PET-OMat-S (machine-learned potential) gives trigonal Co9FePd2 [P3m1] a C44 of 68.59 GPa, a Poisson's ratio (Hill) of 0.270, an isotropic aggregate VP of 5.278 km/s, a vt (polycrystal) of 2.961 km/s and a Debye temperature from elastic constants of 432.1 K. DFT-PBEsol gives Fe2Co2Si [R-3m] a C44 of 98.12 GPa, a Poisson's ratio (Hill) of 0.294, an isotropic aggregate VP of 6.826 km/s, a vt (polycrystal) of 3.689 km/s and a Debye temperature from elastic constants of 557.3 K. SevenNet-0 (machine-learned potential) gives rhombohedral Al6CoRu [R3m] a C44 of 22.35 GPa, a Poisson's ratio (Hill) of 0.361, an isotropic aggregate VP of 5.197 km/s, a vt (polycrystal) of 2.421 km/s and a Debye temperature from elastic constants of 328.5 K. DFT-PBEsol gives trigonal BaO6W2 [P-31m] a C44 of 28.81 GPa, a Poisson's ratio (Hill) of 0.391, an isotropic aggregate VP of 4.102 km/s, a vt (polycrystal) of 1.737 km/s and a Debye temperature from elastic constants of 235.6 K. PET-MAD-S 1.6 (machine-learned potential) predicts that tetragonal Ba2F6Mg [I4/mmm] has a C44 of 38.56 GPa, a Poisson's ratio (Hill) of 0.261, an isotropic aggregate VP of 4.795 km/s, a vt (polycrystal) of 2.729 km/s and a Debye temperature from elastic constants of 368.4 K. SevenNet-l3i5 (machine-learned potential) predicts that tetragonal AgMo4 [I4/m] has a C44 of 43.35 GPa, a Poisson's ratio (Hill) of 0.405, an isotropic aggregate VP of 5.158 km/s, a vt (polycrystal) of 2.062 km/s and a Debye temperature from elastic constants of 274.2 K. MACE-MPA-0 (machine-learned potential) predicts that tetragonal AlGaSe4Sr [P4/nbm] has a C44 of 19.27 GPa, a Poisson's ratio (Hill) of 0.248, an isotropic aggregate VP of 3.629 km/s, a vt (polycrystal) of 2.101 km/s and a Debye temperature from elastic constants of 229.1 K. EAM (force field) predicts that trigonal Co7Fe2 [P-31m] has a C44 of 45.80 GPa, a Poisson's ratio (Hill) of 0.357, an isotropic aggregate VP of 5.213 km/s, a vt (polycrystal) of 2.459 km/s and a Debye temperature from elastic constants of 368.1 K. DFT (r2SCAN) gives RuRhP [F-43m] a C44 of 33.98 GPa, a Poisson's ratio (Hill) of 0.371, an isotropic aggregate VP of 6.114 km/s, a vt (polycrystal) of 2.767 km/s and a Debye temperature from elastic constants of 385.8 K. SevenNet-0 (machine-learned potential) predicts that rhombohedral AsGa2In2Sb3 [R-3m] (lattice fixed to that of In2Ga2PSb3) has a C44 of 24.99 GPa, a Poisson's ratio (Hill) of 0.394, an isotropic aggregate VP of 3.208 km/s, a vt (polycrystal) of 1.340 km/s and a Debye temperature from elastic constants of 155.2 K. PET-OMAD-S+D3(BJ) (machine-learned potential) predicts that rhombohedral Al4SSeTe2 [R3m] has a C44 of 13.57 GPa and a Poisson's ratio (Hill) of 0.267. PET-OMat-S (machine-learned potential) predicts that YCrCo6 [P4/mmm] has a C44 of 77.76 GPa, a Poisson's ratio (Hill) of 0.279, an isotropic aggregate VP of 4.962 km/s, a vt (polycrystal) of 2.748 km/s and a Debye temperature from elastic constants of 394.0 K. DFT-PBEsol gives cubic Ag2ScZn [Fm-3m] a C44 of 46.50 GPa and a Poisson's ratio (Hill) of 0.392. PET-OMat-S (machine-learned potential) gives tetragonal Ag2La5Sn [I4/mcm] a C44 of 17.82 GPa, a Poisson's ratio (Hill) of 0.359, an isotropic aggregate VP of 2.893 km/s, a vt (polycrystal) of 1.356 km/s and a Debye temperature from elastic constants of 144.1 K. MACE-MPA-0 (machine-learned potential) predicts that tetragonal CeIn5Re [P4/mmm] has a C44 of 55.65 GPa, a Poisson's ratio (Hill) of 0.251, an isotropic aggregate VP of 3.835 km/s, a vt (polycrystal) of 2.212 km/s and a Debye temperature from elastic constants of 252.2 K. PET-OMat-S (machine-learned potential) gives tetragonal Pd3Y2Zn [P4/mmm] a C44 of 32.27 GPa, a Poisson's ratio (Hill) of 0.355, an isotropic aggregate VP of 4.085 km/s, a vt (polycrystal) of 1.937 km/s and a Debye temperature from elastic constants of 241.8 K.